Compound; Space group; Case; Theory; Surface energy [J/m2]
(100) LaRuNAs surface; P4/nmm; 4.0 Å film; r2SCAN meta-GGA; 1.2
Ba4PtAg2; C2/m; (110) surface, 13.5 Å film; DFT (PBEsol); 0.6